Computed values

## gaseous ZnMe(iPr)⁺, doublet, cation of: isopropyl(methyl)zinc
ωB97X-D3(BJ) results
Hirshfeld charge on the Zn atom: 0.62 e
Hirshfeld charge on the methyl ligand: -0.01 e
Hirshfeld charge on the isopropyl ligand: 0.39 e
Hirshfeld spin population on the Zn atom: 0.12
Hirshfeld spin population on the methyl ligand: 0.15
Hirshfeld spin population on the isopropyl ligand: 0.73

## single gas-phase pair of neutral Cu and As atoms, lowest-energy electronic solution found, head-on encounter, energy as E$_{CM}$
scalar-relativistic Hartree-Fock results
remark: not checked against measurements
distance of closest approach (at 1000 eV): 0.569 Å
distance of closest approach (at 3000 eV): 0.396 Å

## amorphous InGaZnO_x (In/Ga/Zn molar ratio 3/1/2), In atom (bonded to 6 O at 2.10 to 2.36 Å), defect-free, melt-quenched sample 6
HSE06 on r2SCAN geometries results
remark: such values missed their lab check, which had only other elements; a learned potential made the glass
quadrupole coupling C_Q of ¹¹⁵In: -111 MHz

## gaseous AsO2⁺, singlet, cation of: arsenic dioxide
ωB97X-D3(BJ) results
zero-point energy: 0.147 eV

## the gas-phase dissociation C2HF5⁺ → CF3 + CHF2⁺, parent molecule: pentafluoroethane
ωB97M-V//ωB97X-D3(BJ) results
remark: not checked against measurements
dissociation energy at 0 K: 0.84 eV

## V_O defect in amorphous In-Zn oxide, In/Zn = 2/1, structure 4, 168 atoms per cell
HSE06 (relaxed in HSE06) + transition-state theory with r2SCAN prefactors results
remark: a learned potential made the glass; not checked against measurements
activation energy of the defect's diffusivity (charge +2, 100 to 400 °C): 1.16 eV
log10 of the diffusivity's Arrhenius prefactor in cm²/s (charge +2, 100 to 400 °C): -0.9

## gas-phase reaction Si(NCO)4 + HF → SiF(NCO)3 + HNCO
PBE0-D3(BJ) results
remark: not checked against measurements
reaction enthalpy at 298 K: -44.7 kJ/mol
reaction entropy at 298 K and 1 bar: 39 J/(mol K)

## CHCHCCHCHC* dissociation into CCHCHCCHC* and H* on the Si-terminated C49-TiSi$_{2}$(021) surface (a < c < b)
harmonic transition-state theory on RPBE//rev-vdW-DF2 results
log10 of the backward rate constant in s⁻¹ (300 °C, per site at unit coverages): 9.5

## (010) 180° domain wall in orthorhombic Pca21 ZrO$_{2}$, with the tetragonal pattern reversed and the polar layers shifted by half a cell
r2SCAN+rVV10 results
mean bond length of Zr (inside a domain): 2.160 Å
mean bond length of Zr (at the wall): 2.162 Å
mean bond length of Zr (at the moving wall's transition state): 2.236 Å

## W in Im$\bar{3}$m, unsupported Ø 0.43 nm nanowire with [110] axial orientation, made, periodic cell of 4 atoms, current parallel to the wire, at 300 K
PBEsol on rescaled r2SCAN geometries results
remark: not checked against measurements
ballistic conductance (Fermi level shifted by -0.2 eV): 3.02 G₀
ballistic conductance (Fermi level shifted by -0.1 eV): 3.00 G₀
ballistic conductance (Fermi level shifted by +0.1 eV): 3.53 G₀
ballistic conductance (Fermi level shifted by +0.2 eV): 4.02 G₀

## CsCl-type ScPd, r²SCAN geometry
r2SCAN + Boltzmann transport with a constant mean free path results
remark: this method missed its lab check
ordinary weak-field Hall coefficient at 295 K (negative if electron-like): -0.466 ×10⁻¹⁰ m³/C

## self-trapped holes (a peroxide at charge +2) in amorphous In-Ga-Zn oxide (In:Ga:Zn = 1:1:2), on atoms within a few Å of an O site at the top of the valence band, originally bonded to Zn at 1.93 Å, Zn at 1.97 Å, Zn at 1.98 Å, Zn at 2.04 Å, Fermi level at the conduction band minimum, against the perfect film
HISS results
remark: a learned potential made the glass; not checked against measurements, and a related check on crystals missed; one site in one model
formation energy (charge +2): 4.45 eV

## Y/Al co-doped CaTiO$_{3}$ perovskite (6 Y replacing Ca and 6 Al replacing Ti per 8 f.u.), single SQS cell, stress σ = 0, SG Pm, pseudocubic setting with a ≤ b ≤ c
PBEsol results
remark: the same calculation in r2SCAN+rVV10 missed its lab check; the perovskite cell's tilts and polarity may come from its cation order
soft-mode frequency along a: 202 cm-1
soft-mode frequency along b: 222 cm-1
soft-mode frequency along c: 236 cm-1
soft-mode share of the ionic permittivity along a: 0.33
soft-mode share of the ionic permittivity along b: 0.13
soft-mode share of the ionic permittivity along c: 0.13

## Mn substituting for Si at the (112)[1-10] symmetric tilt grain boundary in C11b MoSi2, 1.22 solute atoms per nm²
LDA + Landauer transport results
remark: the same calculation in r2SCAN missed its lab check on pure metals' clean boundaries; the functionals differ widely on the added resistance; what a magnetic solute adds depends strongly on the functional; the functionals differ on the solute's moment; may not be converged; sensitive to the cell, as the crystal has few channels
specific resistance of one spin channel alone (spin up): 101 fΩ m²
specific resistance of one spin channel alone (spin down): 19.5 fΩ m²

## a-InGaZnO$_{4}$ obtained at a quenching rate of 270 K ps⁻¹, O atom (bonded to 2 In and 1 Ga; 3.56 Å from the defect) at interstitial H (charge -1; as a hydroxyl; nearest metals Zn at 2.6 Å, In at 2.6 Å, In at 2.7 Å, Ga at 3.0 Å and In at 3.4 Å)
LAK on r2SCAN geometries results
remark: such values missed their lab check; a learned potential made the glass; metals trap two of the electrons, and in HSE06 such forms are almost never as stable as charge +1
quadrupole coupling C_Q of ¹⁷O: 5.15 MHz

## amorphous SiO2 with 4.1 Si-CH3 per nm², C atom (in a molecule with no bond to the surface; bonded to 3 H and C) of intact adsorbed BuPO3H2, coverage 0.69 per nm²
PBEsol ΔSCF on r2SCAN+rVV10 geometries results
remark: its lab check passed, but had no case like this; one small patch, and a learned potential made the glass
core-level C 1s binding energy (from the vacuum level of the adsorbate-free surface, calibrated to one measured line): 289.58 eV

## ordered Hf$_{0.5}$Zr$_{0.5}$O$_{2}$ in Pc, H–O defect pair ($\mathrm{H_{i}}$–$\mathrm{O_{i}}$), polar orthorhombic phase, Hf and Zr in alternate (001) planes, charge -3, C1 symmetry, local vibrational mode: the highest of 4
HSE06 at r2SCAN's lattice results
harmonic wavenumber (96-site cell, one k-point): 1663 cm-1

## rutile SnO$_{2}$, P dopant on an O site ($\mathrm{P_{O}}$), relaxed off-site P, interstitial–vacancy-like configuration, defect charge +5
r2SCAN results
remark: its structure depends on the supercell's size
distance from P to O (the 2 nearest O among the neighbors of P and of its starting site): 1.61 Å
stretching force constant between P and O (the 2 nearest O among the neighbors of P and of its starting site): 20.4 eV/Å²
distance from P to O (the 3rd nearest O among the neighbors of P and of its starting site): 1.68 Å
stretching force constant between P and O (the 3rd nearest O among the neighbors of P and of its starting site): 12.1 eV/Å²
distance from P to Sn (the 2 nearest Sn among the neighbors of P and of its starting site): 3.23 Å
stretching force constant between P and Sn (the 2 nearest Sn among the neighbors of P and of its starting site): 2.1 eV/Å²

## Cl⁻ + TaBr⁺ ion-pair channel of gas-phase TaClBr under electron impact
CCSD(T)//ωB97X-D3(BJ) results
remark: not checked against measurements; a ground state's spin is unsure
thermochemical threshold energy at 0 K: 8.98 eV

## RhCl(CO)$_{2}$ adsorbed on the mixed aluminum/rhodium-terminated (110) face of RhAl already covered with 11.9 hydrogen atoms per square nanometer, in-plane cell area 1.01 nm²
optB88-vdW//rev-vdW-DF2 results
remark: the same calculation in rev-vdW-DF2 missed its lab check on clean surfaces
adsorption energy (negative if bound): -3.01 eV

## gas-phase dissociation GaMe(dmae)⁻ → GaMe + dmae⁻, dmae: 2-dimethylaminoethoxo
ωB97M-V//ωB97X-D3(BJ) results
remark: not checked against measurements
dissociation energy at 0 K: 1.94 eV

## gas-phase abstraction from WO$_{2}$Cl$_{2}$ by CH$_{3}$ to form WO$_{2}$Cl and CH$_{3}$Cl
ωB97X-D3(BJ) results
Hirshfeld charge on the W in the first product: 0.77 e
C-Cl distance (new bond in the second product): 1.77 Å
C-Cl Mayer bond order (new bond in the second product): 0.97
Hirshfeld charge on the C in the second product: -0.08 e

## Mg in place of one Si atom in the top plane of the Ni/Si-terminated NiSi(111) surface, axes b < a < c
rev-vdW-DF2 results
height of Mg above the clean surface's top atoms: 0.33 Å
displacement of Mg from the lattice site: 0.40 Å
distance from Mg to the nearest Ni: 2.57 Å
distance from Mg to the nearest Si: 2.76 Å
Bader charge of Mg: 1.39 e
largest displacement of a host atom: 0.15 Å

## gas-phase reaction B(CF3)Cl2 → B(CF3)Cl + Cl
a collision-limit estimate on PBE0-D3(BJ) results
remark: not checked against measurements
log10 of an upper bound on the high-pressure rate constant in s⁻¹ (200 °C): -38.3
log10 of an upper bound on the high-pressure rate constant in s⁻¹ (300 °C): -28.6
log10 of an upper bound on the high-pressure rate constant in s⁻¹ (400 °C): -21.8

## gas-phase dissociative ionization e⁻ + BMe2(PH3) → BMe(PH3)⁺ (rearranged) + CH3 + 2 e⁻
r2SCAN-D4//ωB97X-D3(BJ) results
remark: not checked against measurements; a structure keeps a stray imaginary mode
thermochemical threshold energy at 0 K: 9.59 eV

## regular silicon-oxygen bond near the interface of amorphous SiO$_{2}$ on amorphous InGaZnO$_{4}$, 0.1 Å into the amorphous InGaZnO4 from interface 2, total charge 0, reaction: Si-O + HF → Si-F + H-O
HISS results
remark: one path at one site in one model; may include a change elsewhere in the stack; not checked against measurements
energy of the initial state relative to the neutral site alone and HF in the gas: 0.07 eV
energy of the transition state relative to the neutral site alone and HF in the gas: 1.48 eV
energy of the final state relative to the neutral site alone and HF in the gas: 0.34 eV

## bare (0001) face of ruthenium, reaction [C5H5N]* + Ru(PhEt)(Et-chd) → [C5H5N]Ru(PhEt)* + Et-chd (Ru(PhEt)(Et-chd) = (1-ethyl-1,4-cyclohexadiene)(ethylbenzene)ruthenium) at a full inhibitor layer of pyridine (bound by pyridine → pyridine*; 2.5 per nm²), A = 1.57 nm² per cell
r2SCAN+rVV10 results
remark: not checked against measurements; from a constrained structure, not a true saddle
transition-state energy (relative to the separated reactants): 0.97 eV
activation barrier (from the adsorbed state): 2.02 eV

## diamond-structure Ge (Fd-3m) in which B replaces 1.56% of the atoms (N_B = 6.8×10²⁰ cm⁻³), non-SOC calculation, ordered array of neutral impurities, host at its undoped r2SCAN lattice constants, conduction band edge defined at L
r2SCAN results
remark: not checked against measurements
Fermi level below the valence band edge (undoped host with as many holes in jellium): 0.327 eV

## polar orthorhombic (Pca21) Hf$_{0.5}$Zr$_{0.5}$O$_{2}$ with Sm on 12.5% of the cation sites and compensating vacancies on 3.12% of the O sites, σ = 0, single SQS configuration, Hf$_{14}$Zr$_{14}$Sm$_{4}$O$_{62}$
LDA results
remark: the polar phase is strongly distorted
mean static permittivity (at fixed strain): 30.6
static permittivity along the long axis a (at fixed strain): 22.6
static permittivity along b (at fixed strain): 29.5
static permittivity along the polar axis c (at fixed strain): 39.6

## Co(0001) with Pd in a quarter of its top layer
RPBE results
remark: the added element's arrangement is assumed
work function: 4.76 eV

## H$_{3}$PO$_{4}$-assisted hydrolysis of the Si–O bond in the SiO$_{2}$ cluster model Si(OSiH$_{3}$)(OH)$_{2}$-OSiH$_{3}$ in aqueous solution, plus 3 explicit H2O, etchant conc. 1 M, proceeding associatively
r2SCAN-D4/SMD//B3LYP-D4 results
remark: this method missed its lab check; the change with temperature is unreliable
log10 of the Eyring rate per bond in s⁻¹ (80 °C, 1 mol/L of etchant): 0.2
log10 of the Eyring rate per bond in s⁻¹ (160 °C, 1 mol/L of etchant): 0.2

## Ga-doped, O-deficient tetragonal Hf$_{0.5}$Zr$_{0.5}$O$_{2}$ (P42/nmc) with Ga on 6.25% of cation sites and compensating vacancies on 1.56% of O sites, +2% biaxial strain relative to the polar phase's (111) plane, lowest-energy orientation for this phase, one Hf$_{15}$Zr$_{15}$Ga$_{2}$O$_{63}$ SQS cell
PBEsol results
remark: the same calculation in r2SCAN+rVV10 missed its lab check; the tetragonal cell is distorted, and is tetragonal only on average
mean static permittivity (at fixed strain): 42.7
static permittivity normal to the film (at fixed strain, with its fourfold axis at about 55° to the film's normal): 38.4
lowest principal static permittivity (at fixed strain): 19.6
middle principal static permittivity (at fixed strain): 46.1
highest principal static permittivity (at fixed strain): 62.4